DFT results

Compound	Space group	System	Method	Remark	Result
CuHg2InS4	I-42m	temperature: 300	HSE06	-	HSE06 BTE lattice thermal conductivity κL in the best-conducting direction at 300 K 2.17 W/m-K; orientation-averaged phonon thermal conductivity at 300 K excluding phonon-isotope scattering (BTE with the HSE06 hybrid functional) 1.97 W/m-K; fraction of the scattering of heat-carrying phonons arising from four-phonon (4ph) processes in an HSE06 Boltzmann transport calculation at 300 K 35.2 %; Λ50 at 300 K (phonon BTE, HSE06) 29.4 nm; a-axis lattice thermal conductivity at 300 K (BTE, HSE06) 2.17 W/m-K; lattice thermal conductivity κb at 300 K from HSE06 BTE calculations 2.17 W/m-K
Li5Cu(PO4)2	Pm	temperature: 300	HSE06	-	HSE06 BTE lattice thermal conductivity κL in the best-conducting direction at 300 K 3.85 W/m-K; orientation-averaged phonon thermal conductivity at 300 K excluding phonon-isotope scattering (BTE with the HSE06 hybrid functional) 3.53 W/m-K; fraction of the scattering of heat-carrying phonons arising from four-phonon (4ph) processes in an HSE06 Boltzmann transport calculation at 300 K 13.5 %; Λ50 at 300 K (phonon BTE, HSE06) 31.9 nm; a-axis lattice thermal conductivity at 300 K (BTE, HSE06) 3.81 W/m-K; lattice thermal conductivity κb at 300 K from HSE06 BTE calculations 3.38 W/m-K
Y3GaO6	Cmc2_1	temperature: 300	HSE06	-	HSE06 BTE lattice thermal conductivity κL in the best-conducting direction at 300 K 6.17 W/m-K; orientation-averaged phonon thermal conductivity at 300 K excluding phonon-isotope scattering (BTE with the HSE06 hybrid functional) 4.79 W/m-K; fraction of the scattering of heat-carrying phonons arising from four-phonon (4ph) processes in an HSE06 Boltzmann transport calculation at 300 K 5.8 %; Λ50 at 300 K (phonon BTE, HSE06) 36.4 nm; a-axis lattice thermal conductivity at 300 K (BTE, HSE06) 4.69 W/m-K; lattice thermal conductivity κb at 300 K from HSE06 BTE calculations 3.50 W/m-K
BiMg2MnO6	P1	temperature: 300	HSE06	without scattering by spins	HSE06 BTE lattice thermal conductivity κL in the best-conducting direction at 300 K 8.67 W/m-K; orientation-averaged phonon thermal conductivity at 300 K excluding phonon-isotope scattering (BTE with the HSE06 hybrid functional) 7.57 W/m-K; a-axis lattice thermal conductivity at 300 K (BTE, HSE06) 7.91 W/m-K; lattice thermal conductivity κb at 300 K from HSE06 BTE calculations 7.53 W/m-K; BTE-predicted c-direction phonon thermal conductivity κph at 300 K in HSE06 8.64 W/m-K
MgCd2Se2S	Cmc2_1	temperature: 300	HSE06	-	HSE06 BTE lattice thermal conductivity κL in the best-conducting direction at 300 K 5.47 W/m-K; orientation-averaged phonon thermal conductivity at 300 K excluding phonon-isotope scattering (BTE with the HSE06 hybrid functional) 5.17 W/m-K; fraction of the scattering of heat-carrying phonons arising from four-phonon (4ph) processes in an HSE06 Boltzmann transport calculation at 300 K 16.0 %; Λ50 at 300 K (phonon BTE, HSE06) 200.5 nm; a-axis lattice thermal conductivity at 300 K (BTE, HSE06) 4.64 W/m-K; lattice thermal conductivity κb at 300 K from HSE06 BTE calculations 5.09 W/m-K
Sr2GeSe2S2	Ama2	temperature: 300	HSE06	-	HSE06 BTE lattice thermal conductivity κL in the best-conducting direction at 300 K 0.79 W/m-K; orientation-averaged phonon thermal conductivity at 300 K excluding phonon-isotope scattering (BTE with the HSE06 hybrid functional) 0.79 W/m-K; fraction of the scattering of heat-carrying phonons arising from four-phonon (4ph) processes in an HSE06 Boltzmann transport calculation at 300 K 13.4 %; Λ50 at 300 K (phonon BTE, HSE06) 14.6 nm; a-axis lattice thermal conductivity at 300 K (BTE, HSE06) 0.76 W/m-K; lattice thermal conductivity κb at 300 K from HSE06 BTE calculations 0.78 W/m-K
CaAl2O4	P2_1	temperature: 300	HSE06	-	HSE06 BTE lattice thermal conductivity κL in the best-conducting direction at 300 K 2.65 W/m-K; orientation-averaged phonon thermal conductivity at 300 K excluding phonon-isotope scattering (BTE with the HSE06 hybrid functional) 2.33 W/m-K; fraction of the scattering of heat-carrying phonons arising from four-phonon (4ph) processes in an HSE06 Boltzmann transport calculation at 300 K 13.7 %; Λ50 at 300 K (phonon BTE, HSE06) 11.1 nm; a-axis lattice thermal conductivity at 300 K (BTE, HSE06) 2.51 W/m-K; lattice thermal conductivity κb at 300 K from HSE06 BTE calculations 2.16 W/m-K
ordered Ga0.75Al0.25N	Pm	-	HSE06	-	HSE06 BTE lattice thermal conductivity κL in the best-conducting direction at 300 K 167.75 W/m-K; bulk-normalised phonon thermal conductivity κph/κph,bulk at grain size d = 50 nm and T = 300 K (HSE06) 16.3 %
ordered Mg0.5Zn0.5Te	P-4m2	temperature: 300	HSE06	-	HSE06 BTE lattice thermal conductivity κL in the best-conducting direction at 300 K 12.25 W/m-K; orientation-averaged phonon thermal conductivity at 300 K excluding phonon-isotope scattering (BTE with the HSE06 hybrid functional) 12.16 W/m-K; fraction of the scattering of heat-carrying phonons arising from four-phonon (4ph) processes in an HSE06 Boltzmann transport calculation at 300 K 18.8 %; Λ50 at 300 K (phonon BTE, HSE06) 207.2 nm; a-axis lattice thermal conductivity at 300 K (BTE, HSE06) 12.25 W/m-K; lattice thermal conductivity κb at 300 K from HSE06 BTE calculations 12.25 W/m-K
Cu2SiO3	Cmc21	temperature: 300	HSE06	-	HSE06 BTE lattice thermal conductivity κL in the best-conducting direction at 300 K 4.83 W/m-K; orientation-averaged phonon thermal conductivity at 300 K excluding phonon-isotope scattering (BTE with the HSE06 hybrid functional) 3.58 W/m-K; fraction of the scattering of heat-carrying phonons arising from four-phonon (4ph) processes in an HSE06 Boltzmann transport calculation at 300 K 22.1 %; Λ50 at 300 K (phonon BTE, HSE06) 6.1 nm; a-axis lattice thermal conductivity at 300 K (BTE, HSE06) 4.83 W/m-K; lattice thermal conductivity κb at 300 K from HSE06 BTE calculations 2.57 W/m-K
Y3GaS6	Cmc2_1	temperature: 300	HSE06	-	HSE06 BTE lattice thermal conductivity κL in the best-conducting direction at 300 K 3.84 W/m-K; orientation-averaged phonon thermal conductivity at 300 K excluding phonon-isotope scattering (BTE with the HSE06 hybrid functional) 3.28 W/m-K; fraction of the scattering of heat-carrying phonons arising from four-phonon (4ph) processes in an HSE06 Boltzmann transport calculation at 300 K 4.4 %; Λ50 at 300 K (phonon BTE, HSE06) 49.3 nm; a-axis lattice thermal conductivity at 300 K (BTE, HSE06) 3.46 W/m-K; lattice thermal conductivity κb at 300 K from HSE06 BTE calculations 2.50 W/m-K
InGeO3	P-31m	-	HSE06	-	HSE06 BTE lattice thermal conductivity κL in the best-conducting direction at 300 K 25.18 W/m-K
Ca4Bi2O9	P-3c1	temperature: 300	HSE06	-	HSE06 BTE lattice thermal conductivity κL in the best-conducting direction at 300 K 5.68 W/m-K; orientation-averaged phonon thermal conductivity at 300 K excluding phonon-isotope scattering (BTE with the HSE06 hybrid functional) 5.49 W/m-K; fraction of the scattering of heat-carrying phonons arising from four-phonon (4ph) processes in an HSE06 Boltzmann transport calculation at 300 K 3.4 %; Λ50 at 300 K (phonon BTE, HSE06) 71.7 nm; a-axis lattice thermal conductivity at 300 K (BTE, HSE06) 5.68 W/m-K; lattice thermal conductivity κb at 300 K from HSE06 BTE calculations 5.68 W/m-K
Mg2InSbO6	R3	temperature: 300	HSE06	-	HSE06 BTE lattice thermal conductivity κL in the best-conducting direction at 300 K 8.87 W/m-K; orientation-averaged phonon thermal conductivity at 300 K excluding phonon-isotope scattering (BTE with the HSE06 hybrid functional) 8.77 W/m-K; fraction of the scattering of heat-carrying phonons arising from four-phonon (4ph) processes in an HSE06 Boltzmann transport calculation at 300 K 3.9 %; Λ50 at 300 K (phonon BTE, HSE06) 73.1 nm; a-axis lattice thermal conductivity at 300 K (BTE, HSE06) 8.87 W/m-K; lattice thermal conductivity κb at 300 K from HSE06 BTE calculations 8.87 W/m-K
CaY2Te4	C2/m	temperature: 300	HSE06	-	HSE06 BTE lattice thermal conductivity κL in the best-conducting direction at 300 K 3.81 W/m-K; orientation-averaged phonon thermal conductivity at 300 K excluding phonon-isotope scattering (BTE with the HSE06 hybrid functional) 2.70 W/m-K; fraction of the scattering of heat-carrying phonons arising from four-phonon (4ph) processes in an HSE06 Boltzmann transport calculation at 300 K 6.9 %; Λ50 at 300 K (phonon BTE, HSE06) 26.8 nm; a-axis lattice thermal conductivity at 300 K (BTE, HSE06) 1.65 W/m-K; lattice thermal conductivity κb at 300 K from HSE06 BTE calculations 3.81 W/m-K
ordered Ge0.5Si0.5O2	I-4	-	HSE06	-	HSE06 BTE lattice thermal conductivity κL in the best-conducting direction at 300 K 11.74 W/m-K
α-BiB3O6	-	-	HSE06	-	HSE06 BTE lattice thermal conductivity κL in the best-conducting direction at 300 K 6.53 W/m-K
Li2Ti2O5	Ccc2	-	HSE06	-	HSE06 BTE lattice thermal conductivity κL in the best-conducting direction at 300 K 6.45 W/m-K
SrI4	P-1	-	HSE06	-	HSE06 BTE lattice thermal conductivity κL in the best-conducting direction at 300 K 0.51 W/m-K
CaV4O6	C2/c	temperature: 300	HSE06	without scattering by spins	HSE06 BTE lattice thermal conductivity κL in the best-conducting direction at 300 K 14.47 W/m-K; orientation-averaged phonon thermal conductivity at 300 K excluding phonon-isotope scattering (BTE with the HSE06 hybrid functional) 9.30 W/m-K; a-axis lattice thermal conductivity at 300 K (BTE, HSE06) 14.44 W/m-K; lattice thermal conductivity κb at 300 K from HSE06 BTE calculations 7.13 W/m-K; BTE-predicted c-direction phonon thermal conductivity κph at 300 K in HSE06 6.26 W/m-K
Ni2V4O9	Cc	temperature: 300	HSE06	without scattering by spins	HSE06 BTE lattice thermal conductivity κL in the best-conducting direction at 300 K 9.67 W/m-K; orientation-averaged phonon thermal conductivity at 300 K excluding phonon-isotope scattering (BTE with the HSE06 hybrid functional) 8.57 W/m-K; a-axis lattice thermal conductivity at 300 K (BTE, HSE06) 9.49 W/m-K; lattice thermal conductivity κb at 300 K from HSE06 BTE calculations 8.74 W/m-K; BTE-predicted c-direction phonon thermal conductivity κph at 300 K in HSE06 7.28 W/m-K
Ba3Ca2Si2N6	C2/c	-	HSE06	-	HSE06 BTE lattice thermal conductivity κL in the best-conducting direction at 300 K 2.76 W/m-K
delafossite LaCuO2	R-3m	-	HSE06	-	HSE06 BTE lattice thermal conductivity κL in the best-conducting direction at 300 K 24.28 W/m-K
ZrSnO4	Cmmm	-	HSE06	-	HSE06 BTE lattice thermal conductivity κL in the best-conducting direction at 300 K 40.30 W/m-K